Calculated properties

| compound | symmetry | method | minimum interatomic distance [Å] |
|---|---|---|---|
| La3PtCu intermetallic | C2/m | DFT-r2SCAN | 2.518 |
| NaTmS2O8 | P21/m | DFT-PBEsol | 1.457 |
| lead oxide (PbO2) | C2/m | DFT-r2SCAN | 2.153 |
| ordered Hg0.6Zn0.4Te | C2 | DFT-HSE06 | 2.664 |
| CdZn2O3 | Cc | DFT-HSE06 | 1.969 |
| LaCoAl intermetallic | C2/m | DFT-r2SCAN | 2.453 |
| ordered MoSi0.5Ge1.5 | Cm | DFT-r2SCAN | 2.607 |
| CoNi intermetallic | C2/m | DFT-PBEsol | 2.434 |